Computed values

optB88-vdW//rev-vdW-DF2 gives the reaction Rh(MeCp)(chd)* + H* → Rh(chd)* + MeCpH* on Rh(211) (MeCpH: 1-methylcyclopentadiene, chd: 1,3-cyclohexadiene) (remark: the same calculation in rev-vdW-DF2 missed its lab check; an adsorbate's ring lies on the surface, and has nearly left its metal; the saddle is only one stage's, and another may be higher; a lower path, on which other bonds change too, may exist; DFT didn't follow the whole path) an E_act vs. separately adsorbed reactants of 1.08 eV.
rev-vdW-DF2 predicts that the reaction Ru(Me-amd)* + H* → Ru* + HMe-amd* on Al/Ru-terminated RuAl(110) (HMe-amd: N,N'-dimethylacetamidine, Me-amd: N,N'-dimethylacetamidinate) (remark: this method missed its lab check; the saddle is only one stage's, and another may be higher; DFT didn't follow the whole path) has an E_act vs. separately adsorbed reactants of 1.81 eV.
rev-vdW-DF2 gives MoBr4* + Si* → MoBr3* + SiBr* at the Si-terminated (10-11) facet of hexagonal MoSi2 (remark: this method missed its lab check; the surface itself rearranges; a much lower path may exist; further bonds break past the saddle) an E_act vs. separately adsorbed reactants of 1.50 eV.
rev-vdW-DF2 predicts that the reaction Cu(dmap)* + H* → Cu* + Hdmap* on Al/Cu-terminated θ-CuAl2(101) (Hdmap: 1-dimethylamino-2-propanol, dmap: 1-dimethylamino-2-propoxide) (remark: this method missed its lab check; the surface itself rearranges; only an estimate, as no saddle converged) has an E_act vs. separately adsorbed reactants of 1.47 eV.
rev-vdW-DF2 predicts that the surface reaction WBr5(ads) + B(ads) → WBr4(ads) + BBr(ads) on W(110) (remark: this method missed its lab check; close to its periodic image, so may depend on the cell's size; the path's real top is probably higher; only an estimate, as no saddle converged; further bonds break past the saddle) has an E_act vs. separately adsorbed reactants of 0.41 eV.
RPBE//rev-vdW-DF2 predicts that the reaction Pt(CH3)3(Cp)* + H* → Pt(CH3)3* + CpH* on Pt(111) (remark: only an estimate, as no saddle converged) has an E_act vs. separately adsorbed reactants of 0.79 eV.
rev-vdW-DF2 predicts that WCl6* + Si* → WCl5* + SiCl* at the Si-terminated (112) facet of tetragonal WSi2 with 14.5 Si per nm² already preadsorbed (A = 1.24 nm²) (remark: this method missed its lab check on clean surfaces' barriers; the layer rearranges into a lower form than its reference; an adsorbed state may be short-lived; the surface itself rearranges; the search may have missed a lower arrangement of the layer) has an E_act vs. separately adsorbed reactants of 1.02 eV.
optB88-vdW//rev-vdW-DF2 predicts that the reaction Ir(MeCp)* + H* → Ir* + MeCpH* on Ir(100) (MeCpH: 1-methylcyclopentadiene) (remark: the same calculation in rev-vdW-DF2 missed its lab check; only an estimate, as no saddle converged) has an E_act vs. separately adsorbed reactants of 2.04 eV.
r²SCAN+rVV10//rev-vdW-DF2 predicts that the step TiCl* + H* → Ti* + HCl* on the Si/Ti-terminated Ti5Si3(0001) surface (remark: the same calculation in rev-vdW-DF2 missed its lab check; run without spin, with rev-vdW-DF2's change with spin added; the program warned about an electronic state; the path's real top is probably higher; probably too high; only an estimate, as no saddle converged) has an E_act vs. separately adsorbed reactants of 3.66 eV.
r²SCAN+rVV10//rev-vdW-DF2 predicts that the reaction HfCpCl3* + H* → HfCpCl2* + HCl* on Si-terminated HfSi(210) (axes b < c < a) (remark: the same calculation in rev-vdW-DF2 missed its lab check; a reactant or product has no intact minimum) has an E_act vs. separately adsorbed reactants of 2.08 eV.
optB88-vdW//rev-vdW-DF2 gives the surface step Ru(CO)4* + O* → Ru(CO)3* + CO2* on an Ru(0001) slab carrying 10.1 preadsorbed O atoms per nm² (A = 1.59 nm²) (remark: the same calculation in rev-vdW-DF2 missed its lab check on clean surfaces' barriers; a ligand is bound by another atom than usual; the barrier may be too high, as the path starts above the reactants' lowest state; the barrier may be too low, as DFT didn't follow the whole path; DFT didn't follow the whole path) an E_act vs. separately adsorbed reactants of 2.07 eV.